Calculated properties

Within HSE06 on r²SCAN geometries, an O atom (bonded to 1 Ga and 3 Zn; to 1 In, 1 Ga and 2 Zn without the defect; 2.79 Å from the defect) at an O vacancy (charge +2; the missing O was bonded to 1 In, 1 Ga and 1 Zn; nearest metals Ga at 1.9 Å, In at 2.1 Å, Zn at 2.3 Å, Zn at 3.2 Å and Zn at 3.3 Å) in a-In–Ga–Zn–O with cation ratio In:Ga:Zn = 1:1:4 (remark: such values missed their lab check; a learned potential made the glass; includes a lasting rearrangement of the glass) is found to have a ¹⁷O quadrupolar coupling constant C_Q of 2.22 MHz.
Within LAK on r²SCAN geometries, an O atom (bonded to 3 In; 3.06 Å from the defect) at an O vacancy (charge 0; the missing O was bonded to 1 In and 2 Ga; nearest metals Ga at 1.6 Å, Ga at 1.9 Å, In at 2.0 Å, Ga at 3.2 Å and In at 3.2 Å) in amorphous In-Ga oxide (In:Ga = 3:1) (remark: such values missed their lab check; a learned potential made the glass) is found to have a ¹⁷O quadrupolar coupling constant C_Q of 5.02 MHz.
Within DFT (r2SCAN), an O atom (bonded to 1 In and 2 Ga; 3.35 Å from the defect) at an O vacancy (charge 0; the missing O was bonded to 2 In, 1 Ga and 1 Zn; nearest metals Zn at 1.8 Å, Ga at 1.9 Å, In at 2.6 Å, In at 2.6 Å and Ga at 3.3 Å) in amorphous InGaZnO4 of low density (4.75 g/cm³) (remark: such values missed their lab check; a learned potential made the glass) is found to have a ¹⁷O quadrupolar coupling constant C_Q of 3.27 MHz and an EFG asymmetry parameter η of 0.52.
Within HSE06 on r²SCAN geometries, an O atom (bonded to 3 In; 2.31 Å from the defect) at interstitial H (charge -1; as H on metal; nearest metals In at 1.8 Å, In at 1.9 Å, In at 2.8 Å, In at 2.9 Å and In at 3.5 Å) in amorphous In$_2$O$_3$ (a-In$_2$O$_3$) (remark: such values missed their lab check; a learned potential made the glass; usually not the lowest form at this charge) is found to have a ¹⁷O quadrupolar coupling constant C_Q of 5.02 MHz.
An O atom (bonded to 3 In and 1 Zn; 3.04 Å from the defect) at an O vacancy holding one H (charge +1; as H on metal; the missing O was bonded to 2 Ga and 1 Zn; nearest metals Ga at 1.8 Å, Zn at 2.1 Å, Ga at 2.3 Å, Zn at 2.9 Å and In at 3.2 Å) in a-In–Ga–Zn–O with cation ratio In:Ga:Zn = 2:1:2 was studied in HSE06 on r²SCAN geometries (remark: such values missed their lab check; a learned potential made the glass), where its ¹⁷O quadrupolar coupling constant C_Q equals 3.45 MHz.
Within HSE06 on r²SCAN geometries, an O atom (bonded to 3 In and 1 Ga; 3.99 Å from the defect) at interstitial H (charge +1; as a hydroxyl; nearest metals In at 2.4 Å, In at 2.6 Å, In at 2.7 Å, In at 2.7 Å and Ga at 2.9 Å) in amorphous InGaO_x (In/Ga = 2/1) (remark: such values missed their lab check; a learned potential made the glass) is found to have a ¹⁷O quadrupolar coupling constant C_Q of -1.70 MHz.
An O atom (bonded to 3 Ga; 3.43 Å from the defect) at interstitial H (charge -1; as a hydroxyl; nearest metals Ga at 2.5 Å, Ga at 2.5 Å, Zn at 2.6 Å, Zn at 2.7 Å and Ga at 3.1 Å) in amorphous Ga-Zn oxide (Ga:Zn = 2:1) was studied in LAK on r²SCAN geometries (remark: such values missed their lab check; a learned potential made the glass; metals trap two of the electrons, and in HSE06 such forms are almost never as stable as charge +1; includes a lasting rearrangement of the glass), where its ¹⁷O quadrupolar coupling constant C_Q equals 4.80 MHz.
An O atom (bonded to 2 In and 2 Zn; 2.49 Å from the defect) at an O vacancy holding two H (charge 0; as two H on metals; the missing O was bonded to 4 In; nearest metals In at 2.3 Å, In at 2.6 Å, In at 2.6 Å, In at 2.8 Å and Zn at 3.0 Å) in amorphous InZnO_x (In/Zn = 1/2) was studied in DFT (r2SCAN) (remark: such values missed their lab check; a learned potential made the glass), where its ¹⁷O quadrupolar coupling constant C_Q equals 2.87 MHz and its EFG asymmetry parameter η equals 0.09.
An O atom (bonded to 3 In and 1 Zn at 2.00 to 2.32 Å) in amorphous In-Ga-Zn oxide (In:Ga:Zn = 4:1:1) (defect-free, quenched sample 4) was studied in HSE06 on r²SCAN geometries (remark: such values missed their lab check; a learned potential made the glass), where its ¹⁷O quadrupolar coupling constant C_Q equals -2.84 MHz.
Within DFT (r2SCAN), an O atom (bonded to 2 In and 2 Zn; 3.09 Å from the defect) at interstitial H (charge +1; as a hydroxyl; nearest metals In at 2.6 Å, In at 2.6 Å, Zn at 2.7 Å, Zn at 2.8 Å and Zn at 3.0 Å) in amorphous InZnO_x (In/Zn = 2/1) (remark: such values missed their lab check; a learned potential made the glass; includes a lasting rearrangement of the glass) is found to have a ¹⁷O quadrupolar coupling constant C_Q of 2.66 MHz and an EFG asymmetry parameter η of 0.54.
An O atom (bonded to 4 Zn; 3.20 Å from the defect) at an O vacancy (charge +2; the missing O was bonded to 1 Ga and 3 Zn; nearest metals Zn at 2.3 Å, Zn at 2.4 Å, Ga at 2.7 Å, Zn at 2.7 Å and Zn at 3.2 Å) in amorphous GaZnO_x (Ga/Zn = 1/5) was studied in DFT (r2SCAN) (remark: such values missed their lab check; a learned potential made the glass), where its ¹⁷O quadrupolar coupling constant C_Q equals 2.82 MHz and its EFG asymmetry parameter η equals 0.84.
Within DFT (r2SCAN), an O atom (neighbours Zn at 1.94 Å (which has 4 O), In at 2.04 Å (5 O), In at 2.05 Å (5 O); 3.08 Å from the defect) at an O vacancy (charge 0; the missing O was bonded to 2 In and 1 Zn; nearest metals Zn at 1.7 Å, In at 1.9 Å, In at 2.1 Å, In at 3.3 Å and Zn at 3.5 Å) in amorphous In-Ga-Zn oxide (In:Ga:Zn = 2:1:3) (remark: such values missed their lab check; a learned potential made the glass; it may ionize in a larger cell) is found to have a ¹⁷O quadrupolar coupling constant C_Q of 5.34 MHz and an EFG asymmetry parameter η of 0.42.
Within HSE06 on r²SCAN geometries, an O atom (bonded to 4 Zn; 3.27 Å from the defect) at an O vacancy holding one H (charge +1; as H on metal; the missing O was bonded to 1 In, 1 Ga and 2 Zn; nearest metals Zn at 2.0 Å, Zn at 2.0 Å, In at 2.2 Å, Ga at 2.5 Å and Zn at 3.4 Å) in a-In–Ga–Zn–O with cation ratio In:Ga:Zn = 1:1:2 (remark: such values missed their lab check; a learned potential made the glass) is found to have a ¹⁷O quadrupolar coupling constant C_Q of -0.81 MHz.
Within LAK on r²SCAN geometries, an O atom (bonded to 2 Ga and 1 Zn; 2.52 Å from the defect) at interstitial H (charge -1; as H on metal; nearest metals Ga at 1.6 Å, Zn at 1.8 Å, Ga at 3.0 Å, Ga at 3.3 Å and Zn at 3.4 Å) in amorphous In-Ga-Zn oxide (In:Ga:Zn = 1:3:2) (remark: such values missed their lab check; a learned potential made the glass; usually not the lowest form at this charge) is found to have a ¹⁷O quadrupolar coupling constant C_Q of 4.45 MHz.
Within LAK on r²SCAN geometries, an O atom (bonded to 2 In and 1 Ga at 1.93 to 2.17 Å) in a-In–Ga–Zn–O with cation ratio In:Ga:Zn = 2:2:1 (sample 6, generated by quenching, no defect introduced) (remark: such values missed their lab check; a learned potential made the glass) is found to have a ¹⁷O quadrupolar coupling constant C_Q of 4.62 MHz.
Within r²SCAN with semicore states, an O atom (bonded to 4 In at 2.15 to 2.30 Å) in amorphous In-Ga-Zn oxide (In:Ga:Zn = 4:2:3) (defect-free, quenched sample 6) (remark: such values missed their lab check; a learned potential made the glass) is found to have a ¹⁷O quadrupolar coupling constant C_Q of 2.33 MHz.
Within HSE06 on r²SCAN geometries, an O atom (bonded to 1 In, 2 Ga and 1 Zn; 2.99 Å from the defect) at an O vacancy holding one H (charge -1; as H on metal; the missing O was bonded to 1 Ga and 2 Zn; nearest metals Ga at 1.5 Å, Zn at 1.7 Å, Zn at 1.8 Å, Zn at 2.7 Å and Ga at 3.3 Å) in amorphous In-Ga-Zn oxide (In:Ga:Zn = 1:3:6) (remark: such values missed their lab check; a learned potential made the glass; metals trap two of the electrons, and in HSE06 such forms are almost never as stable as charge +1) is found to have a ¹⁷O quadrupolar coupling constant C_Q of 3.82 MHz.
An O atom (of a hydroxyl; neighbours In at 2.23 Å (which has 5 O), In at 2.27 Å (6 O), In at 2.43 Å (6 O); H at 0.980 Å; 0.98 Å from the defect) at an O vacancy holding two H (charge +2; as one H on metal and a hydroxyl; the missing O was bonded to 2 In and 1 Ga; nearest metals Ga at 1.9 Å, In at 2.3 Å, In at 2.3 Å, Ga at 3.6 Å and In at 3.7 Å) in amorphous InGaO_x (In/Ga = 1/1) was studied in DFT (r2SCAN) (remark: such values missed their lab check; a learned potential made the glass), where its ¹⁷O quadrupolar coupling constant C_Q equals -5.15 MHz and its EFG asymmetry parameter η equals 0.78.
An O atom (neighbours In at 2.05 Å (which has 4 O), In at 2.06 Å (6 O), In at 2.07 Å (6 O); 2.53 Å from the defect) at interstitial H (charge -1; as H on metal; nearest metals Zn at 1.6 Å, In at 1.9 Å, In at 2.9 Å, Zn at 3.1 Å and In at 3.5 Å) in amorphous InZnO_x (In/Zn = 5/1) was studied in LAK on r²SCAN geometries (remark: such values missed their lab check; a learned potential made the glass; usually not the lowest form at this charge), where its ¹⁷O quadrupolar coupling constant C_Q equals 5.27 MHz and its EFG asymmetry parameter η equals 0.03.
Within DFT (r2SCAN), an O atom (bonded to 3 In at 2.10 to 2.14 Å) in amorphous In-Ga-Zn oxide (In:Ga:Zn = 3:2:1) (defect-free, quenched sample 1) (remark: such values missed their lab check; a learned potential made the glass) is found to have a ¹⁷O quadrupolar coupling constant C_Q of 5.33 MHz and an EFG asymmetry parameter η of 0.24.
Within LAK on r²SCAN geometries, an O atom (bonded to 2 In and 2 Ga at 1.89 to 2.24 Å) in amorphous InGaO_x (In/Ga = 1/2) (sample 1, generated by quenching, no defect introduced) (remark: such values missed their lab check; a learned potential made the glass) is found to have a ¹⁷O quadrupolar coupling constant C_Q of 2.94 MHz.
An O atom (bonded to 3 In and 1 Ga at 1.88 to 2.42 Å) in a-In–Ga–Zn–O with cation ratio In:Ga:Zn = 3:1:2 (sample 6, generated by quenching, no defect introduced) was studied in LAK on r²SCAN geometries (remark: such values missed their lab check; a learned potential made the glass), where its ¹⁷O quadrupolar coupling constant C_Q equals 2.63 MHz.
Within DFT (r2SCAN), an O atom (bonded to 3 In and 1 Zn; 3.32 Å from the defect) at an O vacancy (charge 0; the missing O was bonded to 1 In and 3 Zn; nearest metals In at 1.5 Å, Zn at 1.7 Å, Zn at 2.4 Å, Zn at 2.4 Å and In at 3.4 Å) in amorphous InZnO_x (In/Zn = 1/1) (remark: such values missed their lab check; a learned potential made the glass) is found to have a ¹⁷O quadrupolar coupling constant C_Q of -1.98 MHz and an EFG asymmetry parameter η of 0.38.
An O atom (bonded to 4 Zn; 3.32 Å from the defect) at interstitial H (charge +1; as a hydroxyl; nearest metals Zn at 2.4 Å, In at 2.8 Å, Zn at 2.8 Å, Zn at 2.8 Å and In at 2.9 Å) in amorphous InZnO_x (In/Zn = 1/5) was studied in HSE06 on r²SCAN geometries (remark: such values missed their lab check; a learned potential made the glass; includes a lasting rearrangement of the glass), where its ¹⁷O quadrupolar coupling constant C_Q equals 1.64 MHz.
An O atom (bonded to 3 In; 3.81 Å from the defect) at an O vacancy holding two H (charge 0; as two H on metals; the missing O was bonded to 3 In and 1 Zn; nearest metals In at 1.9 Å, In at 2.5 Å, In at 2.5 Å, Zn at 2.6 Å and In at 3.6 Å) in amorphous In-Ga-Zn oxide (In:Ga:Zn = 5:1:3) was studied in HSE06 on r²SCAN geometries (remark: such values missed their lab check; a learned potential made the glass), where its ¹⁷O quadrupolar coupling constant C_Q equals 4.71 MHz.
An O atom (bonded to 3 Ga; 3.64 Å from the defect) at interstitial H (charge +1; as a hydroxyl; nearest metals Ga at 2.2 Å, Ga at 2.3 Å, Ga at 2.6 Å, Ga at 2.9 Å and Ga at 2.9 Å) in amorphous Ga$_2$O$_3$ (a-Ga$_2$O$_3$) was studied in DFT (r2SCAN) (remark: such values missed their lab check; a learned potential made the glass; includes a lasting rearrangement of the glass), where its ¹⁷O quadrupolar coupling constant C_Q equals 5.22 MHz and its EFG asymmetry parameter η equals 0.37.
An O atom (bonded to 1 In and 4 Zn; 2.91 Å from the defect) at an O vacancy holding one H (charge -1; as H on metal; the missing O was bonded to 1 In and 3 Zn; nearest metals Zn at 2.0 Å, Zn at 2.1 Å, Zn at 2.4 Å, In at 2.5 Å and Zn at 3.1 Å) in amorphous InZnO_x (In/Zn = 1/3) was studied in DFT (r2SCAN) (remark: such values missed their lab check; a learned potential made the glass; it may ionize in a larger cell; metals trap two of the electrons, and in HSE06 such forms are almost never as stable as charge +1; includes a lasting rearrangement of the glass), where its ¹⁷O quadrupolar coupling constant C_Q equals 1.82 MHz and its EFG asymmetry parameter η equals 0.86.
An O atom (bonded to 2 Ga and 1 Zn; 3.96 Å from the defect) at an O vacancy (charge 0; the missing O was bonded to 1 In and 2 Ga; nearest metals In at 1.6 Å, Ga at 1.7 Å, Ga at 2.1 Å, Ga at 3.5 Å and Ga at 3.7 Å) in a-In–Ga–Zn–O with cation ratio In:Ga:Zn = 1:2:1 was studied in DFT (r2SCAN) (remark: such values missed their lab check; a learned potential made the glass), where its ¹⁷O quadrupolar coupling constant C_Q equals 3.15 MHz and its EFG asymmetry parameter η equals 0.28.
An O atom (bonded to 1 In, 1 Ga and 1 Zn; 2.95 Å from the defect) at interstitial H (charge -1; as a hydroxyl; nearest metals Zn at 2.5 Å, Zn at 2.6 Å, Ga at 2.7 Å, In at 2.8 Å and Ga at 3.0 Å) in amorphous In-Ga-Zn oxide (In:Ga:Zn = 2:1:1) was studied in HSE06 on r²SCAN geometries (remark: such values missed their lab check; a learned potential made the glass; the structure isn't a minimum in HSE06; metals trap two of the electrons, and in HSE06 such forms are almost never as stable as charge +1; includes a lasting rearrangement of the glass), where its ¹⁷O quadrupolar coupling constant C_Q equals 4.18 MHz.
Within r²SCAN with semicore states, an O atom (bonded to 2 In and 1 Ga at 1.84 to 2.17 Å) in a-In–Ga–Zn–O with cation ratio In:Ga:Zn = 3:1:1 (sample 4, generated by quenching, no defect introduced) (remark: such values missed their lab check; a learned potential made the glass; the sign means little, as η is near 1) is found to have a ¹⁷O quadrupolar coupling constant C_Q of -2.65 MHz.